non-crystalline Al2O3 carrying 7.2 fluorine atoms per nm² of surface, C atom (bonded to H and 2 C) of intact adsorbed acetylacetone (enol), 0.90 nm⁻² coverage by HSE06 ΔSCF on r2SCAN+rVV10 geometries (remark: its lab check passed, but had no case like this; one small patch, and a learned potential made the glass; the surface is metastable, as it has a lower form) → C 1s binding energy (referenced to the vacuum level of the adsorbate-free surface, calibrated to one measured line) 291.19 eV
pristine molybdenum (110) substrate, C atom (in C4F4; bonded to 2 F and C, and to Mo of the surface) of reacted hexafluorobutadiene (split into C4F4 (on Mo) and 2 × F (on Mo)), 0.89 nm⁻² coverage by r2SCAN ΔSCF on r2SCAN+rVV10 geometries (remark: its lab check passed, but had no case like this; other products may be lower) → C 1s core-level binding energy relative to E_F (calibrated against one experimental peak) 287.13 eV
Ru(0001), with a quarter layer of O in hcp hollows (2×2), C atom (bonded to 3 H and C; one of 3 alike) of intact adsorbed NEt3, coverage 0.99 per nm² by r2SCAN ΔSCF on r2SCAN+rVV10 geometries (remark: its lab check passed, but had no case like this; the hole is probably overscreened in this small cell) → C 1s core-level binding energy relative to E_F (calibrated against one experimental peak) 284.96 eV
α-cristobalite SiO2(101) with 4.9 single silanols per nm², C atom (in a molecule with no bond to the surface; bonded to 2 H and 2 C; one of 2 alike) of intact adsorbed trimethyl(pyrrolidino)silane, coverage 0.61 per nm² by r2SCAN ΔSCF on r2SCAN+rVV10 geometries (remark: its lab check passed, but had no case like this) → C 1s binding energy (referenced to the vacuum level of the adsorbate-free surface, calibrated to one measured line) 290.38 eV
OH-terminated m-HfO2(-111) (terminal OH: 2.3 nm⁻², bridging OH: 2.3 nm⁻²), C atom (bonded to 2 H, C and Ga, and to Hf of the surface) of intact adsorbed GaEt3, 0.76 nm⁻² coverage by HSE06 ΔSCF on r2SCAN+rVV10 geometries (remark: its lab check passed, but had no case like this) → C 1s binding energy (referenced to the vacuum level of the adsorbate-free surface, calibrated to one measured line) 288.32 eV
clean (10-10)-oriented GaN surface, C atom (in C2H6N; bonded to 3 H and N; one of 2 alike) of the adsorbed product of the step SiMe3(NMe2) → SiMe3* + NMe2*, 1.01 nm⁻² coverage by HSE06 ΔSCF on r2SCAN+rVV10 geometries (remark: its lab check passed, but had no case like this; the product may have lower forms) → C 1s binding energy (referenced to the vacuum level of the adsorbate-free surface, calibrated to one measured line) 289.85 eV
bare RuAl(110), C atom (bonded to H and 2 C, and to Ru of the surface) of intact adsorbed acetylacetone (enol), coverage 1.00 per nm² by r2SCAN ΔSCF on r2SCAN+rVV10 geometries (remark: its lab check passed, but had no case like this) → C 1s core-level binding energy relative to E_F (calibrated against one experimental peak) 284.28 eV
silicon (100) surface (2×1) whose dimers each carry one hydrogen atom and one OH group, with all the groups on the same side of the row, C atom (in a molecule with no bond to the surface; bonded to 2 C and N) of intact adsorbed aniline, 0.85 nm⁻² coverage by r2SCAN ΔSCF on r2SCAN+rVV10 geometries → C 1s binding energy (referenced to the vacuum level of the adsorbate-free surface, calibrated to one measured line) 290.47 eV
pristine rhodium (111) substrate, C atom (bonded to 2 H, and to 3 Rh of the surface) of intact adsorbed CH2, 1.01 nm⁻² coverage by RPBE ΔSCF on r2SCAN+rVV10 geometries (remark: at best metastable, as a reacted form is lower) → C 1s core-level binding energy relative to E_F (calibrated against one experimental peak) 283.74 eV
TiN(111), with a full layer of O in the places of the next N, and H on one O in three, C atom (in C7H18NSi, which has no bond to the surface; bonded to 3 H and Si; C-Si 1.85 Å; one of 2 alike) of reacted trimethyl(pyrrolidino)silane (turned into C7H18NSi (with H from the slab, with no bond to the surface)), coverage 1.08 per nm² by PBEsol ΔSCF on r2SCAN+rVV10 geometries (remark: its lab check passed, but had no case like this; an idealized termination; other products may be lower; the hole is probably overscreened in this small cell; a charge-transfer final state, so the main line may lie higher) → C 1s core-level binding energy relative to E_F (calibrated against one experimental peak) 285.73 eV
pristine tungsten (110) substrate, C atom (in C2H4O; bonded to 3 H and C, and to W of the surface) of reacted acetic acid (split into C2H4O (on W) and O (on W)), 0.88 nm⁻² coverage by PBEsol ΔSCF on r2SCAN+rVV10 geometries (remark: its lab check passed, but had no case like this; other products may be lower) → C 1s core-level binding energy relative to E_F (calibrated against one experimental peak) 284.87 eV
clean (110)-oriented GaAs surface, C atom (bonded to 2 H, C and S) of intact adsorbed EtSH, 0.74 nm⁻² coverage by PBEsol ΔSCF on r2SCAN+rVV10 geometries (remark: its lab check passed, but had no case like this; less sure, as electrons probably drifted into a level that the hole pulls down) → C 1s binding energy (referenced to the vacuum level of the adsorbate-free surface, calibrated to one measured line) 290.70 eV
a-Si3N4 with 4.3 NH2/nm² and 4.3 NH/nm², C atom (in C4F5; bonded to 2 C and F; C-C 1.35 to 1.43 Å, C-F 1.36 Å) of reacted hexafluorobutadiene (split into C4F5 (on N) and F (on Si)), 0.86 nm⁻² coverage by HSE06 ΔSCF on r2SCAN+rVV10 geometries (remark: its lab check passed, but had no case like this; one small patch, and a learned potential made the glass; the surface is metastable, as it has a lower form; other products may be lower) → C 1s binding energy (referenced to the vacuum level of the adsorbate-free surface, calibrated to one measured line) 290.64 eV
pristine iridium (111) substrate, C atom (bonded to 2 H, C and Al) of intact adsorbed AlEt3, 0.98 nm⁻² coverage by RPBE ΔSCF on r2SCAN+rVV10 geometries (remark: its lab check passed, but had no case like this; partly dissociated, with a bond stretched by over 18%) → C 1s core-level binding energy relative to E_F (calibrated against one experimental peak) 283.40 eV
gaseous 4-methylamino-3-penten-2-one (Hacnac), C atom (bonded to 3 H and N), isolated, in vacuum by PBEsol ΔSCF on r2SCAN+rVV10 geometries → C 1s binding energy (referenced to the vacuum level, calibrated to one measured line) 291.94 eV, shift in C 1s core ionisation energy relative to carbon attached to 4 H in CH4 gas 1.10 eV
gaseous 2,2,6,6-tetramethyl-3,5-heptanedione (enol) (Hthd), C atom (bonded to O and 2 C; C-O 1.25 Å, C-C 1.43 to 1.53 Å), isolated, in vacuum by RPBE ΔSCF on r2SCAN+rVV10 geometries → C 1s binding energy (referenced to the vacuum level, calibrated to one measured line) 292.07 eV, shift in C 1s core ionisation energy relative to carbon attached to 4 H in CH4 gas 1.23 eV